Computed values

Task: estimate the LAK on r²SCAN geometries result for an In atom (bonded to 5 O; 2.22 Å from the defect) at an O vacancy (charge +2; the missing O was bonded to 3 In; nearest metals In at 2.1 Å, In at 2.2 Å, In at 2.2 Å, Zn at 3.0 Å and In at 3.2 Å) in a-InGaZnO₄ (remark: such values missed their lab check, which had only other elements; a learned potential made the glass; the sign means little, as η is near 1).
Answer: C_Q(¹¹⁵In) 229 MHz